{"formula": "(H₂)_i in amorphous In–Ga–Zn–O (In:Ga:Zn = 2:2:1)", "case": "mean of void-adjacent sites", "xc": "HISS", "remark": "a learned potential made the glass; not checked against measurements", "minimum Ea for one intersite jump of H₂ (q = 0) [eV]": 0.73, "lowest single-hop Ea (H₂ → metal–H + OH, q = 0) [eV]": 0.79}
{"formula": "B32 LiAl(110) with a flat, clean surface", "case": "primitive in-plane cell", "xc": "r2SCAN meta-GGA", "remark": "not checked against measurements", "interband reflection probability of electrons": 0.10}
{"formula": "a-InGaZnO₄ (cooling rate 270 K/ps)", "case": "O atom (bonded to 2 In and 1 Ga; 2.39 Å from the defect) at an O vacancy (charge 0; the missing O was bonded to 3 In and 1 Ga; nearest metals In at 1.5 Å, In at 2.1 Å, In at 2.4 Å, Ga at 2.8 Å and In at 3.7 Å)", "xc": "r2SCAN meta-GGA", "remark": "such values missed their lab check; a learned potential made the glass", "¹⁷O quadrupolar coupling constant C_Q [MHz]": 3.89, "η (EFG)": 0.68}
{"formula": "NH₂/NH-terminated a-Si₃N₄ (4.3 NH₂ nm⁻², 4.3 NH nm⁻²)", "case": "etch step (*N)2SiF2 + H2O(g) → (*N)SiF2(OH) + *NH (H2O breaking the Si-N back bond; once the site has reacted with 1 HF; the site also has a dative bond to *NH), at the Si that starts bonded to F at 1.64, F at 1.68, N at 1.86, N at 1.96 and N at 1.97 Å, whose 1.96 Å bond breaks, 1.16 nm² cell", "xc": "HSE06-D3(BJ)//r²SCAN+rVV10", "remark": "its edge-sharing tetrahedra may be unusually reactive; one patch of a glass that a learned potential made; one site of one small amorphous model; other bonds change too; the surface is metastable, as it has a lower form", "theoretical Eg of the thin slab with adsorbed products, surface states included [eV]": 4.62}
{"formula": "polar orthorhombic (Pca21) ZrO2 with Y on 6.25% of the cation sites and Ta on 6.25% of the cation sites", "case": "(001) film at 0% biaxial strain, one quasi-random Zr28Y2Ta2O64 cell, uniform polarization reversal with the polar and spacer layers swapping roles", "xc": "DFT-LDA", "remark": "not checked against measurements", "ferroelectric switching barrier [meV per formula unit]": 34.0, "end-point energy difference of the switching path (final minus initial) at fixed dopant arrangement [meV per formula unit]": -1.7, "spontaneous polarization Ps (half the switched charge along c) [μC/cm2]": 55.9}
{"formula": "reaction Ni(EtCp)2(g) + 6 SiH2Cl2(g) → NiSi2(s) + 2 cyclo[C(CCH2)CHCHCHCH](g) + 4 SiHCl3(g) + 7 H2(g)", "xc": "rev-vdW-DF2", "remark": "this method missed its lab check, putting depositions too far uphill", "E_elec(products) − E_elec(reactants) [eV]": 3.67, "ΔrG at 200 °C, pi = 1 bar for every gas [eV]": -0.58, "ΔrG at 300 °C, pi = 1 bar for every gas [eV]": -1.28, "ΔrG at 400 °C, pi = 1 bar for every gas [eV]": -1.99}
{"formula": "Mg(C₅H₅)₂ in the solid state", "case": "molecular crystal, SG P21/c, 2 f.u./primitive cell, hypothetical packing modeled on the Fe analog", "xc": "r²SCAN-D4//rev-vdW-DF2", "remark": "the same calculation in rev-vdW-DF2 missed its lab check on differences between like compounds", "ΔE_sub (static, no vibrations) [kJ/mol]": 74.9, "molar sublimation enthalpy Δ_subH_m(298 K) [kJ/mol]": 68.6, "D4 dispersion contribution to the static sublimation energy [kJ/mol]": 42.4}
{"formula": "Si-terminated (0001) surface of 4H-SiC with one hydrogen atom adsorbed on each terminal Si", "case": "O atom (bonded to C and Si of the surface) of adsorbed atomic O, adsorbed at an areal density of 1.02/nm²", "xc": "PBEsol ΔSCF on r²SCAN+rVV10 geometries", "remark": "at best metastable, as a reacted form is lower; a bond of the surface opens", "O 1s BE (vs. E_vac of the adsorbate-free surface, one-point calibration to experiment) [eV]": 536.88}
{"formula": "rhombohedral SrCu₂Ga", "sg": "#166", "case": "J ⟂ [11-20] within the (0001) surface plane, single crystal, Fuchs-Sondheimer-type diffuse surfaces with p = 0", "xc": "r²SCAN + a Boltzmann size-effect model", "remark": "not checked against measurements; its bulk resistivity comes from a calculation that missed its lab check", "line resistivity at 295 K (5 nm CD, aspect ratio 1) [μΩ·cm]": 19.2, "line resistivity at 295 K (10 nm CD, aspect ratio 1) [μΩ·cm]": 15.0, "line resistivity at 295 K (20 nm CD, aspect ratio 1) [μΩ·cm]": 12.6}
{"formula": "reaction CH3OH* → CH3* + OH* on Rh(111) precovered with 1.9 acac per nm²", "case": "1.57 nm² cell, acac: acetylacetonate", "xc": "r²SCAN+rVV10//rev-vdW-DF2", "remark": "not checked against measurements; the slab's lower magnetic state isn't used", "ΔrE for separately adsorbed species [eV]": -0.13}
{"formula": "(2×1) reconstruction of clean Si(001)", "case": "band of the Si-H stretch of SiH3 bonded to Si (mixed with the symmetric Si-H stretch of SiH2 bonded to Ge and Si; 3 modes per cell) at the reacting site after the step Si2H6(g) → Si2H5* + H* (at neighbouring atoms of two dimers in one row (bare Si and bare Ge)), 2.4 nm² per periodic cell", "xc": "DFT (PBEsol)", "remark": "the product may have lower forms", "intensity-weighted centroid of the harmonic frequencies [1/cm]": 2084}
{"formula": "CsCl-type RhBe", "xc": "r²SCAN + Boltzmann transport", "remark": "this method missed its lab check", "electron mean free path at 295 K, ρλ/ρph [nm]": 9.16, "electronic mean free path at 295 K, weighted by contribution to the current [nm]": 9.91}
{"formula": "TaF₅ + BH₃ → TaHF₄ + BH₂F (gas-phase ligand exchange)", "xc": "collision-limit rate theory on CCSD(T)//ωB97X-D3(BJ)", "remark": "not checked against measurements; no saddle was found, and the real rate may be far lower", "log10 k∞ at 100 °C (upper limit, k∞ in cm³ molecule⁻¹ s⁻¹)": -11.5, "log10 k∞ at 200 °C (upper limit, k∞ in cm³ molecule⁻¹ s⁻¹)": -10.8, "log10 k∞ at 300 °C (upper limit, k∞ in cm³ molecule⁻¹ s⁻¹)": -10.3, "log10 k∞ at 400 °C (upper limit, k∞ in cm³ molecule⁻¹ s⁻¹)": -10.0}
{"formula": "wurtzite zinc oxide", "sg": "#186", "case": "platinum-for-zinc substitution (Pt_Zn), charge +2, spin 1, about C3v symmetry, nucleus: O with 1 Pt at 2.03 Å and 3 Zn at 2.05 Å, 2.03 Å from the atom with the most spin", "xc": "PBEsol on HSE06 geometries", "remark": "the ground state is unsure", "¹⁷O isotropic hyperfine coupling constant [MHz]": -1.47, "¹⁷O axial hyperfine parameter b with A∥ = a + 2b [MHz]": 1.30, "oxygen-17 quadrupole coupling constant (QCC) [MHz]": -5.20, "site spin magnetisation (Voronoi-cell integration) [electrons]": 0.026}
{"formula": "tetragonal ZrO₂ (P42/nmc)", "case": "lattice-matched to the polar phase's (111) plane under -3% biaxial strain, in its own preferred orientation by energy", "xc": "r2SCAN meta-GGA", "remark": "the same calculation in r2SCAN+rVV10 missed its lab check; the tetragonal cell is distorted, and is tetragonal only on average", "εr^S (static, mean)": 22.2, "static κ normal to the film at fixed strain, fourfold axis about 55° off the film normal": 13.9, "lowest principal clamped static permittivity ε^S": 13.5, "ε2^S (static, ε1^S ≤ ε2^S ≤ ε3^S, principal values)": 18.0, "maximum principal value of the clamped static dielectric tensor (constant strain)": 35.1}
{"formula": "a-InGaZnO (In:Ga:Zn = 2:1:2)", "case": "nearest metal to an H on metal at interstitial H (charge -1)", "xc": "HSE06 on r²SCAN geometries", "remark": "such values missed their lab check; a learned potential made the glass; some sites include a lasting rearrangement of the glass; most sites probably have a lower form", "zinc-67 quadrupolar coupling magnitude C_Q averaged across 9 sites where the atom is zinc [MHz]": 20.2, "⁶⁷Zn NMR quadrupolar coupling magnitude abs(C_Q), lowest of 9 Zn sites [MHz]": 9.6, "highest absolute value of C_Q(⁶⁷Zn) across 9 Zn-occupied sites [MHz]": 39.5, "spread (1 s.d.) in the absolute value of the nuclear quadrupole coupling constant C_Q of ⁶⁷Zn among 9 sites where the atom is zinc [MHz]": 8.2}
{"formula": "short-circuited Mo(110)/Pca2_1-Hf₀.₅Zr₀.₅O₂(001)/Mo(110) heterostructure", "case": "8 cation planes thick, ordered alloy, bcc Mo strained to fit the film, abrupt single-domain model, polarization counted from cubic fluorite, with Ta in place of all the outermost cations and 1/2 O added for each outermost cation at its top interface, polarized away from the top interface, planes counted from the interface that the polarization points away from", "xc": "r²SCAN+rVV10", "remark": "not checked against measurements", "average Bader charge of the cations in cation plane 1 [e]": 2.58, "average Bader charge of the cations in cation plane 2 [e]": 2.68, "average Bader charge of the cations in cation plane 3 [e]": 2.67, "average Bader charge of the cations in cation plane 4 [e]": 2.67, "average Bader charge of the cations in cation plane 5 [e]": 2.67, "average Bader charge of the cations in cation plane 6 [e]": 2.67}
{"formula": "free-standing monolayer 1H-WS2 with one W vacancy", "case": "in a periodic sheet of 80 atoms", "xc": "HSE06+rVV10 on r²SCAN+rVV10 geometries", "highest occupied level relative to vacuum [eV]": -6.18, "LUMO energy relative to the vacuum level [eV]": -5.13}
{"formula": "one Zn atom on unsupported monolayer h-BN with one missing B atom", "case": "activated state for permeation through the membrane", "xc": "r²SCAN+rVV10", "distance of the atom from the monolayer mid-plane [Å]": 0.00, "Bader charge of Zn [e]": 1.20, "Zn magnetic moment (Hirshfeld) [μ_B]": 0.19, "total magnetic moment [μ_B]": 1, "nearest-neighbor Zn–N distance [Å]": 1.77, "energy required to deform the sheet [eV]": 0.63}
{"formula": "Si substituting for Al at the coincidence interface of Al-terminated θ-CuAl2(001) with TiN(001)", "case": "one solute atom per 0.72 nm², matched at 1:4 surface cells, rotated by 0°, TiN strained by 0.3% and 0.3%", "xc": "r2SCAN meta-GGA", "remark": "not checked against measurements; an idealized interface, with no sites tried inside the TiN", "energy to move a solute from a substitutional site in bulk CuAl₂ to the CuAl₂ fracture surface (negative if bound) [eV]": -0.21}
{"formula": "cleavage of the Si-N bond in Si(NH₂)₂F-NHSiH₃ (Si3N4 cluster model) by aqueous F⁻ in the presence of NH₄⁺", "case": "associative route in 1 M pre-associated etchant with 3 extra explicit solvent waters", "xc": "PBE0-D3(BJ)/SMD//B3LYP-D4", "remark": "this method missed its lab check; the change with temperature is unreliable; probably overstates the barrier, as another protonated group would leave first; ωB97M-V's Si-N barriers are far below those from measured etch rates", "lg(k/s⁻¹) per bond from Eyring theory at 80 °C and c(preassociated etchant) = 1 mol/L": 6.2}
{"formula": "TiN(111), with a full layer of O in the places of the next N, after adsorbing 3.2 F per nm²", "case": "0.93 nm² slab cell", "xc": "r²SCAN+rVV10", "remark": "a rebuilt layer, which a real surface needn't reach; from a provisional projection", "mean F-Ti ICOHP for added F bonded to 1 Ti [eV]": -6.41, "mean F-Ti bond order (ICOBI) for added F bonded to 1 Ti": 0.93}
{"formula": "elementary step Mo(NH)F₂* → MoNF₂* + H* on β-Mo₂N(001) (Mo/N termination)", "xc": "harmonic transition-state theory on rev-vdW-DF2", "remark": "this method missed its lab check on barriers; the barrier may be too low, as DFT didn't follow the whole path", "log10 of the forward rate coefficient in s⁻¹ at 200 °C": 2.0, "log10 of the forward rate coefficient in s⁻¹ at 300 °C": 3.9, "log10 of the forward rate coefficient in s⁻¹ at 400 °C": 5.2, "common logarithm of the rate constant of the back reaction in s⁻¹ per site, at 300 °C and unit coverages": 3.6}
{"formula": "Ba-alloyed SrTiO₃ perovskite with 1 Ba on the Sr sublattice per 4 formula units", "case": "(001) film at +2% biaxial strain, space group Pmm2", "xc": "r²SCAN+rVV10", "remark": "not checked against measurements; functionals give different space groups; for one orientation of the dopants", "fraction of O character at the top of the valence band": 0.99, "Ti character of the CBM": 0.92, "O character of the CBM": 0.06}
{"formula": "splitting of Ir(CH₂CHCH₂)(CO)₃* into co-products Ir(CH₂CHCH₂)(CO)₂* and CO* on the (111) face of iridium", "xc": "r²SCAN+rVV10//rev-vdW-DF2", "remark": "the same calculation in rev-vdW-DF2 missed its lab check; a bond is so stretched that an adsorbate may be little more than its pieces; a ligand is bound by another atom than usual; it probably has a faster way to split", "transition-state energy relative to the adsorbed reactant [eV]": 0.09}
{"formula": "hydrogenated amorphous silicon carbide (a-SiC:H, 42 at.% H, Si₄₀C₄₄H₆₀ cell)", "case": "reaction Si-Si + NH3 → Si-NH2 + H-Si of one molecule with one Si-Si bond, typical-bond average, N = 3", "xc": "r²SCAN on r²SCAN+rVV10 geometries", "remark": "the same calculation in r2SCAN+rVV10 missed its lab check on reaction energies; the glass is a bond-switching model; many such bonds gave no path; at some sites the attacked bond doesn't fully break", "net reaction energy E_rxn (reference: molecule in vacuum and empty glass matrix, negative values favorable) [eV]": 1.41}
{"formula": "gaseous BMe3(PMe3)", "xc": "PBE0-D3(BJ)", "dipole moment [D]": 4.91, "ε_HOMO [eV]": -7.11, "theoretical HOMO-LUMO separation [eV]": 6.67, "zero-point vibrational energy [kJ/mol]": 602.1, "S°(298 K) [J/(mol K)]": 450, "harmonic wavenumber of the strongest infrared band [1/cm]": 3074}
{"formula": "interstitial Li in PSG, P/Si = 0.125", "case": "in charge state +1, EF = (E_VBM + E_CBM)/2, averaged over the most favourable site per cell", "xc": "r2SCAN meta-GGA", "remark": "not checked against measurements; the glass is a bond-switching model", "solution energy with bulk lithium as the reference state [eV]": -2.02, "solution energy relative to a free Li atom [eV]": -3.60}
{"formula": "Al(acac)(CH₃)₂ adsorbate on the (111) facet of nickel", "case": "acac: acetylacetonate", "xc": "r²SCAN+rVV10//rev-vdW-DF2", "remark": "the same calculation in rev-vdW-DF2 missed its lab check on binding energies; some starts fell apart, so it may be short-lived", "free energy of adsorption with harmonic vibrational contributions at 200 °C and 10 Pa [eV]": -0.37, "free energy of adsorption with harmonic vibrational contributions at 300 °C and 10 Pa [eV]": -0.04, "free energy of adsorption with harmonic vibrational contributions at 400 °C and 10 Pa [eV]": 0.29}
{"formula": "gas-phase dissociation ZrCpBr3⁻ → ZrBr3⁻ + Cp", "xc": "ωB97M-V//ωB97X-D3(BJ)", "remark": "not checked against measurements; a ground state's spin is unsure", "energy change on dissociation at 0 K [eV]": 4.14}
{"formula": "clean ruthenium (0001) surface", "case": "bis(ethylcyclopentadienyl)ruthenium adsorbed on a full inhibitor layer of pivalic acid (bound by tBuCOOH → C5H9O2* + ½ H2; 3.8 per nm²), less one molecule per cell,, surface cell area 1.57 nm², p = 10 Pa", "xc": "transition-state theory on rev-vdW-DF2//r²SCAN+rVV10", "remark": "not checked against measurements; the inhibitors move aside, over an unknown barrier; with estimated vibrations", "log10(equilibrium coverage) of the molecularly adsorbed species at 250 °C, as a fraction of sites and with reactions neglected": -10.3}
{"formula": "host-network oxygen near the interface of a-In₂O₃ covered by a-HfO₂", "case": "2.0 Å into the amorphous HfO2 from interface 1, total charge +1, reaction: O-H → H on another O, sought towards the channel's middle", "xc": "r²SCAN + harmonic transition-state theory", "remark": "one path at one site in one model; only H's modes are counted; no tunnelling; not checked against measurements", "hydrogen-to-deuterium isotope effect on the forward reaction rate at 125 °C": 3.6, "hydrogen-to-deuterium isotope effect on the forward reaction rate at 400 °C": 2.3, "deuterium kinetic isotope effect (kH/kD) for the backward reaction at 125 °C": 3.3, "deuterium kinetic isotope effect (kH/kD) for the backward reaction at 400 °C": 2.3}